Relaxed structures from a DFT study of Zn at the Σ9 (111)/(-1-15)[1-10] asymmetric tilt grain boundary in fcc Cu

They can include metastable forms and reference structures, such as a clean host or a free molecule. Learned potentials proposed many of the starting structures, and made any amorphous part.

A periodic cell (Cu215Zn), relaxed in r2SCAN with the first 36 atoms held:
216
Lattice="7.5851 0 0 0 13.1378 0 0 6.1468 25.0538" pbc="T T T"
Cu 1.896 10.55 0.314
Cu 4.425 10.55 0.314
Cu 6.953 10.55 0.314
Cu 0.632 3.901 0.611
Cu 3.16 3.901 0.611
Cu 5.689 3.901 0.611
Cu 0.632 8.397 0.719
Cu 3.16 8.397 0.719
Cu 5.689 8.397 0.719
Cu 0.632 12.744 0.746
Cu 3.16 12.744 0.746
Cu 5.689 12.744 0.746
Cu 1.896 1.789 0.836
Cu 4.425 1.789 0.836
Cu 6.953 1.789 0.836
Cu 1.896 6.117 0.781
Cu 4.425 6.117 0.781
Cu 6.953 6.117 0.781
Cu 0.632 15.671 23.063
Cu 3.16 15.671 23.063
Cu 5.689 15.671 23.063
Cu 1.896 9.427 23.231
Cu 4.425 9.427 23.231
Cu 6.953 9.427 23.231
Cu 0.632 18.055 23.549
Cu 3.16 18.055 23.549
Cu 5.689 18.055 23.549
Cu 0.632 11.553 23.761
Cu 3.16 11.553 23.761
Cu 5.689 11.553 23.761
Cu 0.632 7.413 23.896
Cu 3.16 7.413 23.896
Cu 5.689 7.413 23.896
Cu 1.896 13.727 23.872
Cu 4.425 13.727 23.872
Cu 6.953 13.727 23.872
Cu 0.636 9.899 2.623
Cu 3.165 9.898 2.623
Cu 5.693 9.898 2.623
Cu 1.9 12.029 2.742
Cu 4.428 12.03 2.743
Cu 6.956 12.029 2.743
Cu 0.636 1.081 2.835
Cu 3.164 1.081 2.835
Cu 5.693 1.081 2.835
Cu 1.902 3.294 2.789
Cu 4.431 3.293 2.789
Cu 6.959 3.293 2.789
Cu 0.636 5.443 2.807
Cu 3.165 5.443 2.807
Cu 5.693 5.443 2.807
Cu 1.901 7.665 2.762
Cu 4.429 7.665 2.762
Cu 6.957 7.665 2.762
Cu 1.906 9.149 4.747
Cu 4.434 9.149 4.747
Cu 6.963 9.149 4.747
Cu 0.642 6.937 4.819
Cu 3.17 6.937 4.819
Cu 5.699 6.938 4.819
Cu 0.641 11.316 4.784
Cu 3.169 11.316 4.784
Cu 5.698 11.316 4.784
Cu 1.906 13.503 4.844
Cu 4.434 13.503 4.844
Cu 6.962 13.503 4.845
Cu 0.643 2.562 4.866
Cu 3.171 2.562 4.866
Cu 5.699 2.562 4.866
Cu 1.906 4.738 4.882
Cu 4.434 4.738 4.882
Cu 6.963 4.738 4.882
Cu 0.643 8.412 6.833
Cu 3.172 8.412 6.833
Cu 5.7 8.414 6.833
Cu 1.907 10.587 6.846
Cu 4.435 10.588 6.847
Cu 6.963 10.588 6.847
Cu 1.909 1.835 6.925
Cu 4.437 1.836 6.925
Cu 6.965 1.836 6.925
Cu 1.906 6.215 6.895
Cu 4.435 6.215 6.895
Cu 6.963 6.215 6.895
Cu 0.644 12.786 6.862
Cu 3.173 12.786 6.862
Cu 5.701 12.787 6.863
Cu 0.643 4.003 6.966
Cu 3.171 4.003 6.966
Cu 5.7 4.003 6.965
Cu 1.912 7.708 8.912
Cu 4.442 7.708 8.912
Cu 6.969 7.708 8.912
Cu 0.648 9.853 8.927
Cu 3.177 9.853 8.927
Cu 5.705 9.855 8.928
Cu 1.914 12.068 8.869
Cu 4.443 12.071 8.872
Cu 6.971 12.071 8.872
Cu 0.647 5.489 8.951
Cu 3.176 5.489 8.951
Cu 5.704 5.489 8.951
Cu 0.648 14.26 8.964
Cu 3.18 14.26 8.963
Cu 5.707 14.26 8.967
Cu 1.913 3.253 9.084
Cu 4.443 3.254 9.085
Cu 6.969 3.254 9.085
Cu 0.651 7.039 10.939
Cu 3.18 7.039 10.939
Cu 5.708 7.036 10.94
Cu 0.652 11.362 10.867
Cu 3.184 11.362 10.867
Cu 5.71 11.363 10.869
Cu 1.912 4.757 10.988
Cu 4.44 4.755 10.989
Cu 6.968 4.755 10.989
Cu 1.917 13.539 10.95
Cu 4.448 13.543 10.966
Cu 6.971 13.543 10.966
Cu 1.92 9.256 11.123
Cu 4.449 9.255 11.123
Cu 6.976 9.254 11.122
Cu 0.644 15.741 11.378
Cu 3.185 15.74 11.376
Cu 5.707 15.741 11.405
Cu 0.64 5.56 12.892
Cu 3.171 5.56 12.891
Cu 5.698 5.556 12.894
Cu 1.915 11.851 12.864
Cu 4.444 11.862 12.865
Cu 6.97 11.862 12.865
Cu 1.906 7.737 13.018
Cu 4.435 7.735 13.018
Cu 6.962 7.735 13.018
Zn 1.916 14.384 13.211
Cu 4.459 14.366 13.223
Cu 6.958 14.366 13.223
Cu 0.646 9.86 13.577
Cu 3.179 9.86 13.577
Cu 5.705 9.86 13.572
Cu 4.434 3.615 13.724
Cu 6.962 3.615 13.723
Cu 1.906 3.642 13.755
Cu 0.645 12.731 14.729
Cu 3.181 12.732 14.729
Cu 5.706 12.737 14.726
Cu 1.902 6.105 14.873
Cu 4.431 6.103 14.873
Cu 6.959 6.102 14.873
Cu 1.915 8.501 15.331
Cu 4.444 8.5 15.331
Cu 6.971 8.5 15.331
Cu 0.64 15.134 15.283
Cu 3.183 15.134 15.283
Cu 5.704 15.13 15.278
Cu 1.908 10.89 15.772
Cu 4.439 10.889 15.772
Cu 6.963 10.889 15.772
Cu 0.636 4.33 15.96
Cu 3.167 4.331 15.96
Cu 5.694 4.326 15.952
Cu 1.909 13.427 16.723
Cu 4.439 13.428 16.722
Cu 6.966 13.428 16.722
Cu 0.642 6.876 16.836
Cu 3.17 6.876 16.836
Cu 5.699 6.875 16.835
Cu 0.644 9.275 17.361
Cu 3.173 9.275 17.361
Cu 5.701 9.274 17.362
Cu 1.905 15.825 17.369
Cu 4.435 15.825 17.371
Cu 6.96 15.825 17.371
Cu 0.639 11.65 17.902
Cu 3.168 11.65 17.902
Cu 5.696 11.65 17.902
Cu 1.902 5.112 18.021
Cu 4.431 5.111 18.019
Cu 6.958 5.111 18.018
Cu 0.641 14.156 18.768
Cu 3.17 14.156 18.768
Cu 5.698 14.155 18.77
Cu 1.906 7.617 18.883
Cu 4.434 7.616 18.882
Cu 6.962 7.616 18.882
Cu 1.902 9.99 19.426
Cu 4.43 9.99 19.426
Cu 6.958 9.99 19.426
Cu 0.637 16.58 19.417
Cu 3.166 16.58 19.417
Cu 5.694 16.58 19.419
Cu 1.901 12.388 19.944
Cu 4.429 12.388 19.945
Cu 6.958 12.388 19.945
Cu 0.635 5.838 20.06
Cu 3.164 5.838 20.06
Cu 5.692 5.838 20.06
Cu 1.903 14.945 20.833
Cu 4.431 14.945 20.835
Cu 6.96 14.945 20.835
Cu 0.637 8.379 21.02
Cu 3.166 8.379 21.02
Cu 5.694 8.379 21.02
Cu 0.631 10.767 21.456
Cu 3.159 10.766 21.456
Cu 5.687 10.767 21.456
Cu 1.897 17.276 21.507
Cu 4.425 17.277 21.507
Cu 6.954 17.277 21.507
Cu 0.637 13.165 21.899
Cu 3.166 13.165 21.899
Cu 5.694 13.165 21.898
Cu 1.897 6.529 22.047
Cu 4.425 6.528 22.048
Cu 6.954 6.528 22.048

A periodic cell (Cu215Zn), relaxed in r2SCAN with the first 36 atoms held:
216
Lattice="7.5851 0 0 0 13.1378 0 0 6.1468 25.0538" pbc="T T T"
Cu 1.896 10.55 0.314
Cu 4.425 10.55 0.314
Cu 6.953 10.55 0.314
Cu 0.632 3.901 0.611
Cu 3.16 3.901 0.611
Cu 5.689 3.901 0.611
Cu 0.632 8.397 0.719
Cu 3.16 8.397 0.719
Cu 5.689 8.397 0.719
Cu 0.632 12.744 0.746
Cu 3.16 12.744 0.746
Cu 5.689 12.744 0.746
Cu 1.896 1.789 0.836
Cu 4.425 1.789 0.836
Cu 6.953 1.789 0.836
Cu 1.896 6.117 0.781
Cu 4.425 6.117 0.781
Cu 6.953 6.117 0.781
Cu 0.632 15.671 23.063
Cu 3.16 15.671 23.063
Cu 5.689 15.671 23.063
Cu 1.896 9.427 23.231
Cu 4.425 9.427 23.231
Cu 6.953 9.427 23.231
Cu 0.632 18.055 23.549
Cu 3.16 18.055 23.549
Cu 5.689 18.055 23.549
Cu 0.632 11.553 23.761
Cu 3.16 11.553 23.761
Cu 5.689 11.553 23.761
Cu 0.632 7.413 23.896
Cu 3.16 7.413 23.896
Cu 5.689 7.413 23.896
Cu 1.896 13.727 23.872
Cu 4.425 13.727 23.872
Cu 6.953 13.727 23.872
Cu 0.636 9.896 2.625
Cu 3.164 9.896 2.624
Cu 5.693 9.895 2.625
Cu 1.899 12.026 2.744
Cu 4.428 12.026 2.743
Cu 6.956 12.026 2.743
Cu 0.636 1.076 2.837
Cu 3.164 1.076 2.837
Cu 5.692 1.076 2.837
Cu 1.902 3.288 2.791
Cu 4.43 3.288 2.791
Cu 6.958 3.288 2.791
Cu 0.636 5.438 2.805
Cu 3.164 5.438 2.805
Cu 5.693 5.438 2.806
Cu 1.9 7.662 2.761
Cu 4.428 7.662 2.761
Cu 6.957 7.662 2.761
Cu 1.905 9.144 4.746
Cu 4.433 9.144 4.746
Cu 6.962 9.144 4.746
Cu 0.641 6.931 4.817
Cu 3.169 6.931 4.816
Cu 5.698 6.931 4.816
Cu 0.64 11.31 4.786
Cu 3.168 11.31 4.786
Cu 5.697 11.31 4.786
Cu 1.905 13.496 4.849
Cu 4.433 13.496 4.849
Cu 6.962 13.496 4.849
Cu 0.642 2.553 4.869
Cu 3.17 2.553 4.869
Cu 5.699 2.554 4.869
Cu 1.905 4.731 4.881
Cu 4.433 4.731 4.881
Cu 6.962 4.731 4.881
Cu 0.642 8.406 6.829
Cu 3.17 8.406 6.829
Cu 5.699 8.406 6.829
Cu 1.906 10.582 6.848
Cu 4.434 10.582 6.847
Cu 6.962 10.582 6.848
Cu 1.907 1.824 6.932
Cu 4.435 1.824 6.931
Cu 6.964 1.824 6.931
Cu 1.905 6.206 6.891
Cu 4.433 6.206 6.891
Cu 6.962 6.206 6.891
Cu 0.643 12.776 6.871
Cu 3.171 12.776 6.871
Cu 5.7 12.776 6.871
Cu 0.641 3.991 6.964
Cu 3.17 3.992 6.964
Cu 5.698 3.992 6.965
Cu 0.645 5.475 8.945
Cu 3.174 5.475 8.945
Cu 5.702 5.475 8.946
Cu 1.911 7.698 8.904
Cu 4.439 7.698 8.903
Cu 6.967 7.698 8.903
Cu 0.646 9.848 8.925
Cu 3.175 9.848 8.925
Cu 5.703 9.848 8.924
Cu 1.912 12.058 8.886
Cu 4.441 12.058 8.885
Cu 6.97 12.058 8.885
Cu 0.647 14.246 8.976
Cu 3.176 14.246 8.975
Cu 5.705 14.246 8.975
Cu 1.911 3.239 9.087
Cu 4.439 3.239 9.086
Cu 6.968 3.239 9.086
Cu 0.649 7.016 10.927
Cu 3.18 7.016 10.927
Cu 5.707 7.016 10.928
Cu 0.653 11.344 10.889
Cu 3.182 11.345 10.889
Cu 5.71 11.346 10.886
Cu 1.912 4.741 10.985
Cu 4.441 4.74 10.985
Cu 6.968 4.74 10.985
Cu 1.915 13.534 10.974
Cu 4.443 13.532 10.974
Cu 6.971 13.532 10.975
Cu 1.919 9.231 11.1
Cu 4.449 9.232 11.101
Cu 6.975 9.231 11.101
Cu 0.649 15.73 11.407
Cu 3.177 15.73 11.407
Cu 5.706 15.729 11.404
Cu 0.64 5.546 12.886
Cu 3.172 5.546 12.887
Cu 5.699 5.545 12.889
Cu 1.914 11.878 12.88
Cu 4.444 11.873 12.88
Cu 6.97 11.873 12.88
Cu 1.906 7.712 12.997
Cu 4.438 7.718 13.002
Cu 6.961 7.718 13.002
Cu 1.918 14.377 13.223
Cu 4.448 14.375 13.222
Cu 6.974 14.375 13.222
Cu 0.644 9.838 13.494
Cu 3.179 9.838 13.494
Cu 5.704 9.851 13.529
Cu 1.906 3.617 13.726
Cu 4.434 3.615 13.726
Cu 6.963 3.615 13.727
Cu 0.644 12.774 14.726
Cu 3.185 12.774 14.726
Cu 5.706 12.764 14.727
Cu 1.903 6.098 14.863
Cu 4.431 6.108 14.866
Cu 6.96 6.108 14.866
Cu 1.915 8.492 15.301
Cu 4.444 8.511 15.307
Cu 6.972 8.511 15.307
Cu 0.648 15.149 15.276
Cu 3.176 15.149 15.276
Cu 5.704 15.144 15.275
Zn 1.908 10.89 15.726
Cu 4.447 10.902 15.747
Cu 6.955 10.902 15.747
Cu 0.637 4.337 15.955
Cu 3.167 4.337 15.955
Cu 5.695 4.337 15.952
Cu 1.911 13.449 16.726
Cu 4.441 13.442 16.725
Cu 6.965 13.441 16.725
Cu 0.642 6.881 16.824
Cu 3.171 6.881 16.824
Cu 5.699 6.886 16.824
Cu 5.701 9.283 17.346
Cu 0.64 9.276 17.351
Cu 3.177 9.276 17.35
Cu 1.906 15.837 17.37
Cu 4.434 15.834 17.369
Cu 6.962 15.834 17.368
Cu 0.634 11.657 17.902
Cu 3.175 11.658 17.902
Cu 5.697 11.654 17.896
Cu 1.902 5.12 18.017
Cu 4.431 5.121 18.016
Cu 6.958 5.121 18.016
Cu 0.642 14.163 18.771
Cu 3.171 14.163 18.771
Cu 5.699 14.162 18.771
Cu 1.906 7.62 18.873
Cu 4.434 7.62 18.874
Cu 6.961 7.62 18.874
Cu 1.902 9.993 19.42
Cu 4.431 9.993 19.42
Cu 6.958 9.993 19.42
Cu 0.638 16.586 19.417
Cu 3.167 16.586 19.417
Cu 5.695 16.586 19.417
Cu 1.902 12.391 19.941
Cu 4.431 12.391 19.945
Cu 6.957 12.391 19.944
Cu 0.635 5.845 20.058
Cu 3.164 5.845 20.058
Cu 5.692 5.844 20.059
Cu 1.904 14.95 20.836
Cu 4.432 14.949 20.836
Cu 6.961 14.949 20.835
Cu 0.637 8.38 21.014
Cu 3.166 8.38 21.014
Cu 5.694 8.38 21.014
Cu 0.63 10.767 21.454
Cu 3.159 10.767 21.454
Cu 5.687 10.766 21.454
Cu 1.897 17.281 21.506
Cu 4.425 17.28 21.506
Cu 6.954 17.28 21.506
Cu 0.638 13.166 21.897
Cu 3.166 13.166 21.898
Cu 5.695 13.167 21.899
Cu 1.897 6.532 22.047
Cu 4.425 6.532 22.047
Cu 6.954 6.532 22.047

A periodic cell (Cu215Zn), relaxed in r2SCAN with the first 36 atoms held:
216
Lattice="7.5851 0 0 0 13.1378 0 0 6.1468 25.0538" pbc="T T T"
Cu 1.896 10.55 0.314
Cu 4.425 10.55 0.314
Cu 6.953 10.55 0.314
Cu 0.632 3.901 0.611
Cu 3.16 3.901 0.611
Cu 5.689 3.901 0.611
Cu 0.632 8.397 0.719
Cu 3.16 8.397 0.719
Cu 5.689 8.397 0.719
Cu 0.632 12.744 0.746
Cu 3.16 12.744 0.746
Cu 5.689 12.744 0.746
Cu 1.896 1.789 0.836
Cu 4.425 1.789 0.836
Cu 6.953 1.789 0.836
Cu 1.896 6.117 0.781
Cu 4.425 6.117 0.781
Cu 6.953 6.117 0.781
Cu 0.632 15.671 23.063
Cu 3.16 15.671 23.063
Cu 5.689 15.671 23.063
Cu 1.896 9.427 23.231
Cu 4.425 9.427 23.231
Cu 6.953 9.427 23.231
Cu 0.632 18.055 23.549
Cu 3.16 18.055 23.549
Cu 5.689 18.055 23.549
Cu 0.632 11.553 23.761
Cu 3.16 11.553 23.761
Cu 5.689 11.553 23.761
Cu 0.632 7.413 23.896
Cu 3.16 7.413 23.896
Cu 5.689 7.413 23.896
Cu 1.896 13.727 23.872
Cu 4.425 13.727 23.872
Cu 6.953 13.727 23.872
Cu 0.636 9.899 2.623
Cu 3.164 9.899 2.623
Cu 5.693 9.899 2.623
Cu 1.899 12.03 2.743
Cu 4.428 12.03 2.742
Cu 6.956 12.03 2.743
Cu 0.636 1.082 2.835
Cu 3.164 1.082 2.835
Cu 5.692 1.082 2.835
Cu 1.902 3.294 2.79
Cu 4.43 3.294 2.789
Cu 6.958 3.294 2.789
Cu 0.636 5.443 2.807
Cu 3.164 5.443 2.807
Cu 5.693 5.443 2.807
Cu 1.9 7.665 2.761
Cu 4.429 7.665 2.761
Cu 6.957 7.665 2.761
Cu 1.905 9.15 4.747
Cu 4.434 9.15 4.746
Cu 6.962 9.15 4.747
Cu 0.641 6.938 4.818
Cu 3.17 6.938 4.818
Cu 5.698 6.938 4.818
Cu 0.64 11.316 4.784
Cu 3.169 11.316 4.784
Cu 5.697 11.316 4.784
Cu 1.905 13.504 4.844
Cu 4.433 13.504 4.844
Cu 6.962 13.504 4.844
Cu 0.642 2.562 4.866
Cu 3.17 2.563 4.868
Cu 5.699 2.563 4.867
Cu 1.905 4.738 4.883
Cu 4.433 4.738 4.883
Cu 6.962 4.738 4.883
Cu 0.642 8.414 6.833
Cu 3.171 8.415 6.832
Cu 5.699 8.415 6.832
Cu 1.906 10.589 6.846
Cu 4.434 10.589 6.846
Cu 6.963 10.589 6.846
Cu 1.908 1.835 6.927
Cu 4.436 1.836 6.927
Cu 6.964 1.835 6.926
Cu 1.906 6.216 6.893
Cu 4.434 6.218 6.894
Cu 6.962 6.216 6.893
Cu 0.643 12.787 6.861
Cu 3.172 12.787 6.861
Cu 5.7 12.787 6.861
Cu 0.642 4.003 6.966
Cu 3.171 4.003 6.968
Cu 5.699 4.003 6.968
Cu 0.645 5.491 8.948
Cu 3.175 5.493 8.948
Cu 5.701 5.493 8.948
Cu 1.913 7.711 8.908
Cu 4.439 7.713 8.911
Cu 6.966 7.711 8.909
Cu 0.647 9.857 8.928
Cu 3.176 9.858 8.928
Cu 5.703 9.858 8.928
Cu 1.913 12.074 8.868
Cu 4.441 12.075 8.869
Cu 6.969 12.074 8.868
Cu 0.648 14.259 8.967
Cu 3.177 14.26 8.968
Cu 5.705 14.26 8.968
Cu 1.91 3.25 9.086
Cu 6.969 3.25 9.086
Cu 4.44 3.252 9.091
Cu 3.179 7.044 10.941
Cu 5.705 7.044 10.941
Cu 0.649 7.053 10.931
Cu 0.653 11.374 10.862
Cu 3.181 11.373 10.863
Cu 5.709 11.373 10.863
Cu 1.921 4.754 10.975
Cu 4.439 4.756 10.986
Cu 6.959 4.753 10.976
Cu 1.915 13.554 10.967
Cu 4.443 13.554 10.968
Cu 6.971 13.554 10.966
Cu 1.919 9.266 11.123
Cu 4.447 9.264 11.127
Cu 6.976 9.266 11.124
Cu 0.649 15.744 11.419
Cu 3.178 15.743 11.422
Cu 5.704 15.743 11.421
Zn 0.642 5.551 12.89
Cu 3.179 5.558 12.895
Cu 5.69 5.558 12.896
Cu 1.914 11.866 12.856
Cu 4.442 11.867 12.856
Cu 6.97 11.865 12.856
Cu 4.432 7.744 13.024
Cu 1.912 7.754 13.022
Cu 6.953 7.753 13.023
Cu 1.918 14.357 13.227
Cu 4.446 14.36 13.228
Cu 6.975 14.357 13.227
Cu 0.647 9.873 13.586
Cu 3.178 9.875 13.589
Cu 5.703 9.875 13.588
Cu 1.918 3.599 13.73
Cu 4.435 3.608 13.724
Cu 6.952 3.599 13.73
Cu 0.649 12.729 14.72
Cu 3.178 12.73 14.72
Cu 5.706 12.73 14.72
Cu 1.912 6.11 14.886
Cu 4.432 6.107 14.88
Cu 6.953 6.109 14.886
Cu 1.916 8.506 15.338
Cu 4.444 8.503 15.336
Cu 6.972 8.505 15.338
Cu 0.647 15.123 15.273
Cu 3.177 15.123 15.275
Cu 5.703 15.123 15.275
Cu 1.908 10.894 15.781
Cu 4.437 10.893 15.78
Cu 6.965 10.894 15.781
Cu 0.639 4.322 15.95
Cu 3.17 4.321 15.951
Cu 5.693 4.321 15.951
Cu 1.91 13.423 16.715
Cu 4.438 13.423 16.716
Cu 6.967 13.424 16.716
Cu 0.643 6.879 16.843
Cu 3.173 6.879 16.845
Cu 5.698 6.879 16.845
Cu 0.644 9.277 17.368
Cu 3.173 9.277 17.367
Cu 5.701 9.277 17.368
Cu 1.906 15.821 17.363
Cu 4.434 15.82 17.366
Cu 6.962 15.821 17.363
Cu 0.639 11.652 17.908
Cu 3.167 11.652 17.908
Cu 5.696 11.652 17.908
Cu 1.902 5.108 18.012
Cu 4.431 5.108 18.015
Cu 6.959 5.108 18.012
Cu 0.642 14.154 18.764
Cu 3.17 14.154 18.764
Cu 5.699 14.154 18.764
Cu 1.906 7.617 18.888
Cu 4.434 7.618 18.891
Cu 6.962 7.617 18.888
Cu 1.902 9.991 19.431
Cu 4.43 9.991 19.431
Cu 6.958 9.991 19.431
Cu 0.638 16.578 19.412
Cu 3.166 16.578 19.413
Cu 5.695 16.578 19.413
Cu 1.901 12.391 19.948
Cu 4.429 12.391 19.948
Cu 6.958 12.391 19.948
Cu 0.635 5.835 20.056
Cu 3.163 5.835 20.057
Cu 5.692 5.835 20.057
Cu 1.903 14.945 20.831
Cu 4.431 14.945 20.831
Cu 6.96 14.945 20.831
Cu 0.637 8.379 21.024
Cu 3.165 8.38 21.025
Cu 5.694 8.38 21.026
Cu 0.63 10.768 21.458
Cu 3.159 10.768 21.458
Cu 5.687 10.768 21.458
Cu 1.897 17.275 21.505
Cu 4.426 17.275 21.505
Cu 6.954 17.275 21.505
Cu 0.637 13.168 21.9
Cu 3.166 13.168 21.9
Cu 5.694 13.168 21.9
Cu 1.897 6.526 22.046
Cu 4.425 6.526 22.046
Cu 6.954 6.526 22.046

A periodic cell (Cu215Zn), relaxed in r2SCAN with the first 36 atoms held:
216
Lattice="7.5851 0 0 0 13.1378 0 0 6.1468 25.0538" pbc="T T T"
Cu 1.896 10.55 0.314
Cu 4.425 10.55 0.314
Cu 6.953 10.55 0.314
Cu 0.632 3.901 0.611
Cu 3.16 3.901 0.611
Cu 5.689 3.901 0.611
Cu 0.632 8.397 0.719
Cu 3.16 8.397 0.719
Cu 5.689 8.397 0.719
Cu 0.632 12.744 0.746
Cu 3.16 12.744 0.746
Cu 5.689 12.744 0.746
Cu 1.896 1.789 0.836
Cu 4.425 1.789 0.836
Cu 6.953 1.789 0.836
Cu 1.896 6.117 0.781
Cu 4.425 6.117 0.781
Cu 6.953 6.117 0.781
Cu 0.632 15.671 23.063
Cu 3.16 15.671 23.063
Cu 5.689 15.671 23.063
Cu 1.896 9.427 23.231
Cu 4.425 9.427 23.231
Cu 6.953 9.427 23.231
Cu 0.632 18.055 23.549
Cu 3.16 18.055 23.549
Cu 5.689 18.055 23.549
Cu 0.632 11.553 23.761
Cu 3.16 11.553 23.761
Cu 5.689 11.553 23.761
Cu 0.632 7.413 23.896
Cu 3.16 7.413 23.896
Cu 5.689 7.413 23.896
Cu 1.896 13.727 23.872
Cu 4.425 13.727 23.872
Cu 6.953 13.727 23.872
Cu 0.636 9.898 2.623
Cu 3.164 9.898 2.623
Cu 5.693 9.897 2.623
Cu 1.899 12.029 2.742
Cu 4.428 12.029 2.742
Cu 6.956 12.028 2.742
Cu 0.636 1.08 2.835
Cu 3.164 1.08 2.835
Cu 5.693 1.08 2.835
Cu 1.902 3.293 2.79
Cu 4.43 3.292 2.79
Cu 6.959 3.292 2.79
Cu 0.636 5.442 2.808
Cu 3.164 5.442 2.808
Cu 5.693 5.442 2.808
Cu 1.9 7.664 2.762
Cu 4.428 7.664 2.762
Cu 6.957 7.664 2.762
Cu 1.906 9.147 4.747
Cu 4.434 9.147 4.747
Cu 6.962 9.148 4.747
Cu 0.641 6.935 4.819
Cu 3.169 6.935 4.819
Cu 5.698 6.935 4.82
Cu 0.64 11.314 4.782
Cu 3.169 11.314 4.782
Cu 5.697 11.314 4.783
Cu 1.905 13.502 4.843
Cu 4.433 13.502 4.843
Cu 6.962 13.502 4.843
Cu 0.642 2.561 4.867
Cu 3.17 2.561 4.867
Cu 5.699 2.561 4.867
Cu 1.905 4.736 4.885
Cu 4.434 4.736 4.884
Cu 6.962 4.736 4.884
Cu 0.643 8.411 6.833
Cu 3.171 8.411 6.833
Cu 5.699 8.411 6.833
Cu 1.906 10.587 6.843
Cu 4.435 10.587 6.845
Cu 6.963 10.587 6.845
Cu 1.908 1.833 6.927
Cu 4.436 1.834 6.926
Cu 6.964 1.834 6.926
Cu 1.906 6.212 6.896
Cu 4.434 6.213 6.896
Cu 6.963 6.213 6.896
Cu 0.643 12.784 6.859
Cu 3.172 12.784 6.859
Cu 5.7 12.786 6.859
Cu 0.642 3.999 6.97
Cu 3.17 3.999 6.97
Cu 5.699 4 6.969
Cu 1.912 7.705 8.911
Cu 4.44 7.706 8.912
Cu 6.968 7.706 8.912
Cu 0.647 9.853 8.924
Cu 3.175 9.853 8.924
Cu 5.704 9.854 8.926
Cu 1.913 12.071 8.867
Cu 4.443 12.072 8.867
Cu 6.968 12.072 8.867
Cu 0.646 5.485 8.953
Cu 3.174 5.485 8.953
Cu 5.703 5.485 8.952
Cu 0.646 14.256 8.964
Cu 3.179 14.256 8.964
Cu 5.705 14.258 8.967
Cu 1.911 3.246 9.094
Cu 4.44 3.248 9.093
Cu 6.968 3.248 9.094
Cu 0.651 7.034 10.94
Cu 3.18 7.034 10.94
Cu 5.708 7.032 10.939
Cu 0.646 11.366 10.857
Cu 3.189 11.366 10.857
Cu 5.71 11.366 10.864
Cu 1.911 4.755 10.99
Cu 4.44 4.753 10.99
Cu 6.968 4.753 10.99
Cu 1.914 13.562 10.959
Cu 4.444 13.551 10.968
Cu 6.969 13.551 10.968
Cu 1.92 9.25 11.113
Cu 4.45 9.252 11.121
Cu 6.976 9.252 11.12
Cu 0.648 15.746 11.424
Cu 3.178 15.745 11.422
Cu 5.705 15.743 11.421
Cu 5.698 5.549 12.895
Cu 0.641 5.552 12.894
Cu 3.171 5.552 12.894
Zn 1.915 11.86 12.864
Cu 4.454 11.86 12.867
Cu 6.961 11.861 12.867
Cu 1.907 7.73 13.015
Cu 4.437 7.726 13.016
Cu 6.961 7.727 13.016
Cu 1.919 14.381 13.23
Cu 4.449 14.363 13.228
Cu 6.973 14.363 13.227
Cu 0.638 9.844 13.576
Cu 3.187 9.843 13.574
Cu 5.705 9.852 13.571
Cu 1.906 3.621 13.735
Cu 4.434 3.61 13.725
Cu 6.963 3.609 13.725
Cu 0.644 12.746 14.734
Cu 3.186 12.747 14.734
Cu 5.707 12.739 14.731
Cu 1.903 6.103 14.874
Cu 4.431 6.102 14.874
Cu 6.959 6.102 14.874
Cu 1.915 8.5 15.331
Cu 4.444 8.498 15.332
Cu 6.969 8.498 15.332
Cu 0.647 15.134 15.279
Cu 3.177 15.135 15.279
Cu 5.705 15.13 15.276
Cu 1.91 10.892 15.776
Cu 4.439 10.89 15.77
Cu 6.966 10.89 15.77
Cu 0.638 4.328 15.954
Cu 3.166 4.328 15.954
Cu 5.695 4.325 15.95
Cu 1.911 13.432 16.725
Cu 4.441 13.431 16.727
Cu 6.966 13.43 16.726
Cu 0.642 6.876 16.835
Cu 3.17 6.876 16.835
Cu 5.699 6.875 16.836
Cu 0.644 9.275 17.36
Cu 3.173 9.275 17.36
Cu 5.701 9.275 17.361
Cu 1.905 15.827 17.369
Cu 4.434 15.826 17.368
Cu 6.962 15.826 17.368
Cu 0.64 11.651 17.901
Cu 3.169 11.651 17.901
Cu 5.697 11.65 17.903
Cu 1.902 5.112 18.018
Cu 4.43 5.111 18.017
Cu 6.958 5.111 18.017
Cu 0.642 14.158 18.77
Cu 3.171 14.158 18.77
Cu 5.699 14.157 18.772
Cu 1.906 7.617 18.882
Cu 4.434 7.616 18.882
Cu 6.962 7.617 18.882
Cu 1.902 9.991 19.425
Cu 4.43 9.99 19.426
Cu 6.959 9.99 19.426
Cu 0.638 16.581 19.417
Cu 3.166 16.581 19.417
Cu 5.694 16.58 19.417
Cu 1.901 12.389 19.944
Cu 4.429 12.388 19.945
Cu 6.958 12.388 19.945
Cu 0.635 5.839 20.059
Cu 3.164 5.839 20.059
Cu 5.692 5.838 20.059
Cu 1.903 14.946 20.835
Cu 4.431 14.946 20.836
Cu 6.96 14.946 20.836
Cu 0.637 8.379 21.019
Cu 3.166 8.379 21.02
Cu 5.694 8.379 21.019
Cu 0.631 10.766 21.456
Cu 3.159 10.766 21.456
Cu 5.687 10.766 21.456
Cu 1.897 17.277 21.506
Cu 4.426 17.277 21.507
Cu 6.954 17.278 21.506
Cu 0.638 13.165 21.899
Cu 3.166 13.165 21.899
Cu 5.694 13.165 21.898
Cu 1.897 6.529 22.047
Cu 4.425 6.529 22.047
Cu 6.954 6.529 22.047
